Simulation summary

formula & symmetry & case & method & density of states N(E) averaged over approximately E$_{F}$ ± 0.4 eV [states/eV per atom] \\
\hline
Ru$_{3}$GaAl$_{2}$ & #65 & $\mathrm{V_{Ru}}$ (q = 0) center (next to 6 Al and 2 Ga), 24-atom cell & AM05 & 0.766 \\